Relaxed structures from a DFT study of P on Pt's site at the 1/2⟨110⟩ 60° dislocation in Pt (Fm-3m)

They can include metastable forms and reference structures, such as a clean host or a free molecule. Learned potentials proposed many of the starting structures, and made any amorphous part.

The defect in the dipole's cell (PPt629), relaxed in PBEsol with the first 429 atoms held:
630
Lattice="42.2779 0 -0.6929 1.1936 27.1104 0.6847 0 0 8.3149" pbc="T T T"
Pt 24.826 0.915 -0.37
Pt 19.886 1.14 -0.294
Pt 26.504 3.087 -0.287
Pt 14.929 1.365 -0.198
Pt 28.166 5.28 -0.194
Pt 23.306 5.441 -0.23
Pt 25.012 7.633 -0.173
Pt 39.349 7.726 -0.17
Pt 31.406 2.979 -0.138
Pt 41.211 3.319 -0.053
Pt 33.006 5.25 -0.098
Pt 37.839 5.403 -0.083
Pt 29.799 7.508 -0.136
Pt 34.577 7.553 -0.115
Pt 26.667 9.852 -0.117
Pt 36.293 3.096 -0.031
Pt 23.578 12.271 -0.046
Pt 25.168 14.496 0.01
Pt 20.491 14.74 0.061
Pt 22.11 16.962 0.119
Pt 6.497 8.136 0.16
Pt 23.827 19.183 0.162
Pt 19.104 19.406 0.208
Pt 20.867 21.591 0.25
Pt 3.283 10.302 0.276
Pt 22.611 23.738 0.27
Pt 24.325 25.874 0.278
Pt 1.832 7.935 0.397
Pt 19.376 26.111 0.375
Pt 3.902 3.552 0.641
Pt 0.425 5.613 0.55
Pt 2.385 1.282 0.67
Pt 5.384 5.79 0.67
Pt 7.409 1.505 0.841
Pt 27.291 0.828 1.023
Pt 22.359 1.022 1.047
Pt 17.409 1.259 1.143
Pt 24.053 3.176 1.091
Pt 12.444 1.446 1.191
Pt 28.954 3.017 1.151
Pt 19.124 3.394 1.151
Pt 9.064 3.68 1.159
Pt 30.59 5.237 1.244
Pt 25.738 5.352 1.16
Pt 20.866 5.542 1.173
Pt 15.929 5.752 1.247
Pt 27.405 7.556 1.227
Pt 22.625 7.728 1.214
Pt 41.734 7.829 1.162
Pt 33.849 3.011 1.324
Pt 14.135 3.605 1.255
Pt 35.419 5.313 1.308
Pt 40.266 5.507 1.277
Pt 10.762 5.854 1.346
Pt 32.19 7.507 1.269
Pt 36.963 7.631 1.253
Pt 17.899 7.949 1.26
Pt 13.284 8.148 1.343
Pt 29.034 9.793 1.27
Pt 24.306 9.941 1.27
Pt 19.616 10.17 1.302
Pt 25.925 12.167 1.324
Pt 42.171 1.156 1.377
Pt 38.747 3.204 1.353
Pt 8.763 8.133 1.436
Pt 14.958 10.408 1.369
Pt 21.236 12.392 1.36
Pt 16.558 12.638 1.411
Pt 22.828 14.614 1.423
Pt 2.049 26.11 1.411
Pt 7.009 26.345 1.436
Pt 10.299 10.499 1.458
Pt 11.866 12.784 1.473
Pt 18.149 14.861 1.467
Pt 13.451 15.044 1.499
Pt 8.742 15.061 1.545
Pt 24.44 16.837 1.476
Pt 19.773 17.083 1.526
Pt 15.062 17.283 1.539
Pt 10.327 17.362 1.539
Pt 7.154 19.589 1.536
Pt 8.726 21.892 1.52
Pt 5.439 24.047 1.453
Pt 5.625 10.413 1.583
Pt 7.17 12.741 1.56
Pt 4.032 14.919 1.631
Pt 5.595 17.263 1.58
Pt 21.477 19.298 1.577
Pt 16.719 19.502 1.596
Pt 11.931 19.631 1.558
Pt 23.322 21.483 1.603
Pt 13.566 21.857 1.617
Pt 25.098 23.625 1.606
Pt 10.327 24.161 1.561
Pt 4.186 8.041 1.68
Pt 0.937 10.184 1.742
Pt 2.468 12.557 1.679
Pt 18.426 21.693 1.653
Pt 20.14 23.853 1.695
Pt 15.229 24.049 1.711
Pt 21.849 25.993 1.715
Pt 11.971 26.372 1.709
Pt 16.908 26.219 1.792
Pt 2.878 5.714 1.933
Pt 1.406 3.435 2.005
Pt 4.893 1.414 2.082
Pt 6.46 3.672 2.175
Pt 24.826 0.915 2.402
Pt 19.886 1.14 2.478
Pt 9.943 1.492 2.474
Pt 26.504 3.087 2.484
Pt 21.594 3.28 2.498
Pt 23.306 5.441 2.541
Pt 14.929 1.365 2.573
Pt 31.406 2.979 2.634
Pt 16.637 3.508 2.587
Pt 28.166 5.28 2.577
Pt 18.411 5.65 2.59
Pt 8.079 5.824 2.644
Pt 29.799 7.508 2.636
Pt 25.012 7.633 2.599
Pt 39.349 7.726 2.602
Pt 20.252 7.835 2.617
Pt 36.293 3.096 2.741
Pt 41.211 3.319 2.719
Pt 11.615 3.668 2.662
Pt 33.006 5.25 2.674
Pt 37.839 5.403 2.688
Pt 13.394 5.828 2.683
Pt 34.577 7.553 2.657
Pt 15.576 8.061 2.684
Pt 26.667 9.852 2.654
Pt 21.955 10.049 2.667
Pt 17.285 10.295 2.717
Pt 23.578 12.271 2.726
Pt 11.017 8.177 2.773
Pt 12.629 10.482 2.798
Pt 18.898 12.518 2.77
Pt 14.214 12.732 2.826
Pt 25.168 14.496 2.782
Pt 20.491 14.74 2.833
Pt 4.534 26.236 2.789
Pt 6.497 8.136 2.932
Pt 7.97 10.47 2.898
Pt 9.519 12.784 2.899
Pt 15.803 14.967 2.87
Pt 11.096 15.078 2.904
Pt 22.11 16.962 2.891
Pt 17.423 17.193 2.923
Pt 7.96 17.331 2.938
Pt 12.695 17.344 2.923
Pt 23.827 19.183 2.934
Pt 4.767 19.512 2.939
Pt 9.541 19.634 2.925
Pt 6.312 21.83 2.886
Pt 11.142 21.902 2.95
Pt 7.883 24.131 2.87
Pt 9.486 26.403 2.935
Pt 3.283 10.302 3.048
Pt 4.817 12.664 3.001
Pt 6.387 15.004 2.968
Pt 19.104 19.406 2.98
Pt 14.325 19.58 2.967
Pt 20.867 21.591 3.021
Pt 15.994 21.783 3.035
Pt 22.611 23.738 3.042
Pt 12.779 24.121 3.044
Pt 24.325 25.874 3.05
Pt 17.681 23.958 3.103
Pt 19.376 26.111 3.147
Pt 1.832 7.935 3.169
Pt 14.443 26.308 3.173
Pt 0.425 5.613 3.322
Pt 2.385 1.282 3.441
Pt 3.902 3.552 3.412
Pt 5.385 5.79 3.442
Pt 7.409 1.505 3.613
Pt 27.291 0.828 3.794
Pt 22.359 1.022 3.818
Pt 17.409 1.259 3.915
Pt 28.954 3.017 3.923
Pt 24.053 3.176 3.863
Pt 19.124 3.394 3.923
Pt 9.064 3.68 3.931
Pt 25.738 5.352 3.931
Pt 20.866 5.543 3.944
Pt 41.734 7.829 3.933
Pt 12.444 1.446 3.963
Pt 14.135 3.605 4.027
Pt 30.59 5.237 4.016
Pt 40.266 5.507 4.048
Pt 15.929 5.752 4.018
Pt 32.19 7.507 4.04
Pt 27.405 7.556 3.998
Pt 36.963 7.631 4.025
Pt 22.625 7.728 3.986
Pt 17.9 7.949 4.032
Pt 29.034 9.793 4.042
Pt 24.306 9.941 4.042
Pt 42.171 1.156 4.149
Pt 33.849 3.011 4.096
Pt 38.747 3.204 4.125
Pt 35.419 5.313 4.079
Pt 10.763 5.854 4.118
Pt 13.284 8.148 4.114
Pt 19.616 10.17 4.074
Pt 14.958 10.408 4.14
Pt 25.925 12.167 4.095
Pt 21.236 12.392 4.132
Pt 8.763 8.133 4.208
Pt 10.299 10.499 4.23
Pt 16.558 12.638 4.183
Pt 11.866 12.784 4.245
Pt 22.828 14.614 4.195
Pt 18.149 14.861 4.239
Pt 24.44 16.837 4.247
Pt 5.439 24.047 4.225
Pt 2.049 26.11 4.182
Pt 7.009 26.345 4.208
Pt 7.17 12.741 4.331
Pt 13.451 15.044 4.271
Pt 8.742 15.061 4.316
Pt 19.773 17.083 4.298
Pt 15.062 17.283 4.311
Pt 10.327 17.362 4.311
Pt 21.477 19.298 4.349
Pt 7.153 19.589 4.308
Pt 11.931 19.631 4.33
Pt 8.726 21.892 4.292
Pt 10.327 24.161 4.332
Pt 5.625 10.413 4.355
Pt 2.468 12.557 4.45
Pt 4.032 14.919 4.403
Pt 5.595 17.263 4.352
Pt 16.719 19.502 4.367
Pt 23.322 21.483 4.375
Pt 18.426 21.693 4.425
Pt 13.566 21.857 4.389
Pt 25.097 23.625 4.377
Pt 4.186 8.041 4.452
Pt 0.937 10.184 4.514
Pt 20.14 23.853 4.467
Pt 15.229 24.049 4.482
Pt 21.849 25.992 4.487
Pt 11.971 26.372 4.48
Pt 16.908 26.219 4.564
Pt 2.878 5.714 4.705
Pt 1.406 3.435 4.777
Pt 4.894 1.414 4.854
Pt 6.46 3.672 4.947
Pt 24.826 0.915 5.174
Pt 19.886 1.14 5.25
Pt 9.943 1.492 5.246
Pt 14.929 1.365 5.345
Pt 26.504 3.087 5.256
Pt 21.594 3.28 5.27
Pt 28.166 5.28 5.349
Pt 23.306 5.441 5.313
Pt 31.406 2.979 5.406
Pt 16.638 3.508 5.359
Pt 11.615 3.668 5.433
Pt 33.006 5.25 5.445
Pt 18.412 5.65 5.362
Pt 8.079 5.824 5.416
Pt 29.799 7.508 5.408
Pt 25.012 7.633 5.37
Pt 34.577 7.553 5.428
Pt 39.349 7.726 5.373
Pt 20.252 7.835 5.389
Pt 26.667 9.852 5.426
Pt 21.955 10.049 5.439
Pt 36.293 3.096 5.513
Pt 41.211 3.319 5.491
Pt 37.839 5.403 5.46
Pt 13.394 5.828 5.455
Pt 15.576 8.061 5.456
Pt 11.017 8.177 5.545
Pt 17.285 10.295 5.489
Pt 23.578 12.271 5.498
Pt 18.898 12.518 5.542
Pt 12.629 10.482 5.569
Pt 14.214 12.732 5.597
Pt 25.168 14.495 5.554
Pt 20.491 14.74 5.604
Pt 15.803 14.967 5.641
Pt 7.883 24.131 5.642
Pt 4.534 26.236 5.56
Pt 6.497 8.136 5.703
Pt 7.97 10.47 5.67
Pt 9.519 12.784 5.67
Pt 6.387 15.004 5.739
Pt 11.096 15.078 5.675
Pt 22.11 16.962 5.663
Pt 17.423 17.193 5.695
Pt 7.96 17.331 5.71
Pt 12.695 17.344 5.695
Pt 23.827 19.183 5.705
Pt 4.767 19.512 5.711
Pt 9.541 19.634 5.697
Pt 14.325 19.58 5.739
Pt 6.312 21.83 5.658
Pt 11.142 21.902 5.722
Pt 9.486 26.403 5.706
Pt 3.283 10.302 5.819
Pt 4.817 12.664 5.772
Pt 19.104 19.406 5.751
Pt 20.867 21.591 5.793
Pt 15.994 21.783 5.807
Pt 22.61 23.738 5.813
Pt 12.779 24.121 5.815
Pt 24.325 25.874 5.822
Pt 1.832 7.935 5.94
Pt 17.68 23.958 5.875
Pt 19.376 26.111 5.919
Pt 14.443 26.308 5.944
Pt 0.425 5.613 6.093
Pt 2.385 1.282 6.213
Pt 3.902 3.552 6.184
Pt 5.385 5.79 6.213
Pt 7.409 1.505 6.384
Pt 27.291 0.828 6.566
Pt 22.359 1.022 6.59
Pt 24.053 3.176 6.634
Pt 17.409 1.259 6.687
Pt 12.444 1.446 6.735
Pt 28.954 3.017 6.695
Pt 19.124 3.394 6.695
Pt 9.064 3.68 6.702
Pt 25.738 5.352 6.703
Pt 20.866 5.543 6.716
Pt 41.734 7.829 6.705
Pt 14.135 3.605 6.798
Pt 30.59 5.237 6.788
Pt 40.266 5.507 6.82
Pt 15.929 5.752 6.79
Pt 32.19 7.507 6.812
Pt 27.405 7.556 6.77
Pt 36.963 7.631 6.797
Pt 22.625 7.728 6.758
Pt 17.9 7.949 6.803
Pt 29.034 9.793 6.814
Pt 24.306 9.941 6.814
Pt 19.616 10.17 6.846
Pt 42.171 1.156 6.921
Pt 33.849 3.011 6.867
Pt 38.747 3.204 6.897
Pt 35.419 5.313 6.851
Pt 10.762 5.854 6.889
Pt 13.284 8.148 6.886
Pt 14.958 10.408 6.912
Pt 25.925 12.167 6.867
Pt 21.236 12.392 6.904
Pt 8.763 8.133 6.98
Pt 10.299 10.499 7.002
Pt 16.558 12.638 6.954
Pt 11.866 12.784 7.017
Pt 22.828 14.614 6.966
Pt 18.149 14.861 7.011
Pt 13.451 15.044 7.042
Pt 24.44 16.837 7.019
Pt 5.439 24.047 6.996
Pt 2.049 26.11 6.954
Pt 7.009 26.345 6.979
Pt 5.625 10.413 7.126
Pt 7.17 12.741 7.103
Pt 8.742 15.061 7.088
Pt 19.773 17.083 7.07
Pt 5.595 17.263 7.123
Pt 15.062 17.283 7.083
Pt 10.327 17.362 7.083
Pt 21.477 19.298 7.12
Pt 16.719 19.502 7.139
Pt 7.153 19.589 7.08
Pt 11.931 19.631 7.101
Pt 23.322 21.483 7.147
Pt 8.726 21.892 7.063
Pt 25.097 23.625 7.149
Pt 10.327 24.161 7.104
Pt 4.186 8.041 7.224
Pt 2.468 12.557 7.222
Pt 4.032 14.919 7.174
Pt 18.426 21.693 7.196
Pt 13.566 21.857 7.16
Pt 20.14 23.853 7.239
Pt 0.937 10.184 7.286
Pt 15.229 24.049 7.254
Pt 21.849 25.992 7.259
Pt 16.908 26.219 7.336
Pt 11.971 26.372 7.252
Pt 1.406 3.435 7.549
Pt 2.878 5.714 7.477
Pt 4.893 1.414 7.625
Pt 6.46 3.672 7.718
Pt 9.943 1.492 8.018
Pt 21.594 3.28 8.042
Pt 16.637 3.508 8.131
Pt 18.411 5.65 8.134
Pt 11.615 3.668 8.205
Pt 8.079 5.824 8.187
Pt 13.393 5.828 8.227
Pt 20.252 7.835 8.16
Pt 15.576 8.061 8.227
Pt 21.955 10.049 8.211
Pt 11.017 8.177 8.317
Pt 17.285 10.295 8.261
Pt 12.629 10.482 8.341
Pt 18.898 12.518 8.314
Pt 4.533 26.236 8.332
Pt 7.97 10.47 8.442
Pt 14.214 12.732 8.369
Pt 9.519 12.784 8.442
Pt 15.803 14.967 8.413
Pt 11.096 15.078 8.447
Pt 6.312 21.83 8.429
Pt 7.883 24.131 8.414
Pt 4.817 12.664 8.544
Pt 6.387 15.004 8.511
Pt 17.423 17.193 8.467
Pt 7.96 17.331 8.482
Pt 12.695 17.344 8.467
Pt 4.767 19.512 8.483
Pt 9.541 19.634 8.468
Pt 14.325 19.58 8.511
Pt 11.142 21.902 8.493
Pt 9.485 26.403 8.478
Pt 15.994 21.783 8.578
Pt 17.68 23.958 8.647
Pt 12.779 24.121 8.587
Pt 14.443 26.308 8.716
Pt 29.762 0.772 -0.281
Pt 40.861 10.076 -0.265
Pt 42.399 12.445 -0.336
Pt 39.26 14.591 -0.261
Pt 36.138 9.876 -0.157
Pt 37.702 12.222 -0.208
Pt 31.403 9.773 -0.114
Pt 28.275 12.093 -0.073
Pt 32.989 12.067 -0.112
Pt 34.555 14.383 -0.115
Pt 36.079 16.711 -0.148
Pt 34.726 0.794 -0.025
Pt 39.681 1.029 0.004
Pt 29.856 14.351 -0.036
Pt 31.422 16.632 -0.002
Pt 26.769 16.731 0.065
Pt 28.461 18.987 0.102
Pt 32.952 18.988 0.066
Pt 30.868 21.274 0.142
Pt 25.797 21.377 0.183
Pt 27.594 23.533 0.191
Pt 32.635 23.476 0.305
Pt 29.286 25.697 0.254
Pt 34.319 25.642 0.581
Pt 36.275 21.35 0.728
Pt 37.797 23.572 0.74
Pt 39.332 25.851 0.728
Pt 41.282 21.527 0.817
Pt 42.785 23.823 0.758
Pt 39.827 19.219 0.9
Pt 40.051 12.332 1.117
Pt 41.608 14.706 1.051
Pt 38.435 16.852 1.097
Pt 38.503 9.965 1.18
Pt 35.347 12.125 1.235
Pt 36.917 14.455 1.209
Pt 35.207 18.977 1.195
Pt 32.251 0.744 1.259
Pt 33.771 9.807 1.26
Pt 30.631 12.058 1.297
Pt 32.205 14.349 1.315
Pt 33.749 16.658 1.33
Pt 37.202 0.907 1.393
Pt 27.511 14.407 1.376
Pt 29.094 16.659 1.422
Pt 30.7 18.956 1.494
Pt 26.171 19.072 1.528
Pt 28.331 21.304 1.541
Pt 3.888 21.742 1.496
Pt 2.378 19.421 1.562
Pt 33.621 21.306 1.583
Pt 30.111 23.48 1.582
Pt 26.802 25.772 1.632
Pt 0.871 17.073 1.653
Pt 31.791 25.662 1.74
Pt 35.257 23.473 2.011
Pt 36.841 25.727 2.089
Pt 41.837 25.987 2.109
Pt 38.846 21.441 2.191
Pt 40.323 23.71 2.151
Pt 42.274 19.322 2.266
Pt 42.399 12.445 2.436
Pt 40.792 16.97 2.397
Pt 37.547 19.114 2.374
Pt 29.762 0.775 2.49
Pt 40.861 10.076 2.507
Pt 39.262 14.589 2.511
Pt 36.137 9.873 2.618
Pt 37.704 12.211 2.567
Pt 36.11 16.711 2.606
Pt 34.73 0.799 2.748
Pt 31.403 9.778 2.657
Pt 28.277 12.094 2.698
Pt 32.989 12.077 2.659
Pt 29.858 14.355 2.736
Pt 34.558 14.392 2.654
Pt 39.687 1.034 2.778
Pt 31.42 16.642 2.776
Pt 26.772 16.732 2.84
Pt 32.982 18.985 2.773
Pt 2.986 23.942 2.833
Pt 28.485 18.994 2.91
Pt 30.967 21.281 2.911
Pt 1.465 21.643 2.886
Pt 3.23 17.176 2.997
Pt 25.811 21.38 2.954
Pt 27.599 23.536 2.962
Pt 29.288 25.701 3.024
Pt 1.679 14.817 3.068
Pt 32.67 23.475 3.062
Pt 34.333 25.646 3.352
Pt 36.35 21.37 3.488
Pt 37.83 23.597 3.517
Pt 42.803 23.831 3.533
Pt 39.349 25.864 3.501
Pt 41.322 21.543 3.588
Pt 39.927 19.222 3.682
Pt 41.608 14.709 3.822
Pt 40.052 12.332 3.889
Pt 38.453 16.842 3.876
Pt 35.271 19.008 3.908
Pt 32.253 0.743 4.031
Pt 33.772 9.809 4.031
Pt 38.501 9.971 3.955
Pt 35.348 12.139 4.006
Pt 36.91 14.492 3.981
Pt 30.631 12.057 4.068
Pt 27.51 14.406 4.146
Pt 32.206 14.351 4.086
Pt 33.747 16.676 4.104
Pt 37.199 0.905 4.166
Pt 29.108 16.662 4.198
Pt 30.843 18.968 4.296
Pt 26.168 19.071 4.292
Pt 2.38 19.422 4.335
Pt 28.34 21.315 4.311
Pt 33.576 21.298 4.346
Pt 3.893 21.743 4.268
Pt 30.119 23.488 4.342
Pt 0.867 17.076 4.424
Pt 26.802 25.773 4.404
Pt 31.792 25.668 4.505
Pt 35.25 23.457 4.784
Pt 40.312 23.712 4.928
Pt 36.838 25.718 4.866
Pt 41.834 25.986 4.885
Pt 38.861 21.452 4.962
Pt 37.617 19.138 5.119
Pt 42.278 19.324 5.054
Pt 42.399 12.445 5.208
Pt 40.792 16.97 5.179
Pt 29.763 0.773 5.263
Pt 40.862 10.075 5.279
Pt 37.7 12.233 5.337
Pt 39.262 14.593 5.282
Pt 31.403 9.774 5.428
Pt 36.138 9.88 5.388
Pt 32.99 12.07 5.427
Pt 34.558 14.4 5.422
Pt 36.076 16.787 5.432
Pt 34.725 0.793 5.52
Pt 39.679 1.029 5.55
Pt 28.275 12.091 5.469
Pt 29.853 14.346 5.504
Pt 31.44 16.631 5.546
Pt 26.774 16.731 5.608
Pt 28.481 18.99 5.648
Pt 2.985 23.941 5.607
Pt 33.251 18.997 5.749
Pt 30.886 21.288 5.681
Pt 25.797 21.378 5.722
Pt 1.467 21.644 5.664
Pt 27.595 23.536 5.731
Pt 1.679 14.818 5.839
Pt 3.229 17.176 5.768
Pt 32.644 23.484 5.82
Pt 29.287 25.699 5.795
Pt 34.32 25.638 6.123
P 35.534 18.988 6.253
Pt 36.102 21.245 6.275
Pt 37.748 23.524 6.293
Pt 42.784 23.825 6.306
Pt 39.322 25.846 6.274
Pt 41.288 21.533 6.366
Pt 39.888 19.215 6.488
Pt 41.608 14.709 6.593
Pt 38.501 9.972 6.724
Pt 40.052 12.334 6.66
Pt 36.91 14.487 6.744
Pt 38.446 16.854 6.664
Pt 32.25 0.741 6.802
Pt 33.771 9.806 6.802
Pt 30.63 12.051 6.84
Pt 35.346 12.136 6.776
Pt 37.194 0.899 6.937
Pt 32.195 14.322 6.855
Pt 27.511 14.405 6.919
Pt 33.746 16.626 6.894
Pt 29.102 16.656 6.962
Pt 30.759 18.95 6.996
Pt 3.889 21.742 7.042
Pt 26.161 19.07 7.062
Pt 2.378 19.422 7.11
Pt 28.298 21.304 7.079
Pt 33.401 21.321 7.15
Pt 30.103 23.484 7.118
Pt 0.868 17.077 7.197
Pt 26.802 25.772 7.176
Pt 31.785 25.662 7.282
Pt 35.202 23.448 7.554
Pt 36.822 25.705 7.63
Pt 38.779 21.401 7.73
Pt 40.28 23.689 7.693
Pt 41.821 25.979 7.653
Pt 42.257 19.319 7.829
Pt 37.311 19.115 7.859
Pt 40.792 16.968 7.954
Pt 1.449 21.639 8.432
Pt 2.977 23.939 8.377
Pt 3.23 17.175 8.54
Pt 1.679 14.816 8.61
